DFT results

| formula | space group | method | volume per atom [Å³/atom] |
|---|---|---|---|
| Ba2CuNiGe6 | Amm2 | AM05 | 20.3 |